Computed values

AsSbSeTe2 in No. 160
functional: PBE
remark: doubtful: it includes the strain energy of another functional's geometry
enthalpy of formation: -0.1 eV per atom